Computed values

At the PBEsol level, La₂Ni₂SiAs (space group P-6m2, hexagonal) (remark: doubtful: two programs disagree under PBEsol) shows a c-axis resistivity scaling figure of merit (ρ0λ) of 161.2 10⁻¹⁶ Ω m².
According to r2SCAN, Ga₂AlP₂As (space group P-3m1, trigonal) (at the lattice parameters of In₂AlP₂As) has a c-axis resistivity scaling figure of merit (ρ0λ) of 12.37 10⁻¹⁶ Ω m².
According to PBEsol, AlAu (space group P-6m2, hexagonal) (3:3 superlattice) has a c-axis resistivity scaling figure of merit (ρ0λ) of 12.58 10⁻¹⁶ Ω m².